Calculated properties

TASK gives Mn$_2$YO$_6$ [P$\bar{3}$1m, No. 162] an optical reflectance for 589 nm light of 17.07 %, a refractive index at a wavelength of 589 nm of 2.400, an extinction coefficient at 589 nm of 0.126, a refractive index at a wavelength of 193 nm of 1.697 and an extinction coefficient at 193 nm of 1.008. DFT (PBEsol) gives Sn$_2$NaYS$_4$ [P2/m, No. 10] a cell volume per atom of 22.9 Å3/atom. PET-OMAD-S (machine-learned potential) gives Pt$_2$HfY [P4/mmm, No. 123] a bulk modulus K of 134 GPa. DFT (PBEsol) predicts that Zr$_5$N$_4$ [I4/m, No. 87] has a cell volume per atom of 13.2 Å3/atom. DFT (PBEsol) predicts that SnPbMg$_2$Se$_4$ [Pmm2, No. 25] has an a of 4.022 angstrom, a length of lattice vector b of 5.859 angstrom, a c of 8.196 angstrom, a calculated density of 5.936 g/cm3 and an average nearest-neighbor distance of 2.775 angstrom. r2SCAN+rVV10 predicts that Ge$_2$BiSc$_3$Te$_8$ [Pm, No. 6] (under uniaxial strain of +1.5% in the [010] direction) has an a of 7.185 angstrom, a length of lattice vector b of 4.197 angstrom, a calculated density of 5.852 g/cm3, an average nearest-neighbor distance of 2.879 angstrom, a shortest bond length from Te to its first coordination sphere of 2.790 angstrom and a maximum distance from Te to its first-shell neighbors of 3.366 angstrom. DFT (r2SCAN) predicts that Pb4SnS4Te [I4mm] (+1% uniaxial strain along [100]) has a reciprocal of the direction-averaged inverse hole effective mass of 0.329 m₀, an energy relative to the unstrained structure of 0.475 meV/atom and a σ (uniaxial, tension positive) of 0.530 GPa. HSE06+D3(BJ) predicts that C$_{16}$H$_{22}$O$_8$ [P$\bar{1}$, No. 2] (external pressure of 2 GPa) (remark: doubtful: the cell isn't fully relaxed; without LO-TO splitting) has a highest optical phonon frequency at Γ of 3204 cm^-1. DFT (r2SCAN) gives Sn$_2$GaAlBa$_2$H$_2$ [P3m1, No. 156] an a of 4.579 angstrom, a c of 21.46 angstrom, a calculated density of 5.207 g/cm3, an average nearest-neighbor distance of 2.214 angstrom, a shortest bond length from Sn to its first coordination sphere of 2.707 angstrom and a maximum distance from Sn to its first-shell neighbors of 2.727 angstrom. hybrid DFT (HSE06) predicts that LiCs$_2$NF$_6$ [Fm$\bar{3}$m, No. 225] (external pressure of 3 GPa) has a computed bandgap of 4.12 eV. DFT (PBEsol) predicts that WMoB [P4/mbm, No. 127] has a bulk modulus K of 329 GPa. r2SCAN+D3(BJ) gives AlNi$_5$Se$_2$ [I4/mmm, No. 139] (+1.5% biaxial strain parallel to (001)) an electronic density of states near the Fermi level (within about 0.2 eV) of 0.548 states/eV per atom, an energy relative to the unstrained structure of 2.867 meV/atom and an average of the two in-plane principal stresses (tension taken as positive) of 2.058 GPa. DFT (r2SCAN) gives Hf$_8$Si [I4/mmm, No. 139] a cell volume per atom of 20.9 Å3/atom. DFT (LDA) predicts that C14H4Cl6N4 [P-1] (remark: doubtful) has a m$_e$* of 4.59 m₀. MEAM (force field) predicts that Mn$_2$Fe$_3$ [I4/mmm, No. 139] has a lowest zone-center optical phonon frequency (negative if imaginary) of 157.3 cm^-1. LAK predicts that CsTiSe2 [C2/c] (-3% biaxial strain in the (100) plane, other dimensions held) has a largest local spin magnetic moment μ$_{spin}$ of 0.882 μB.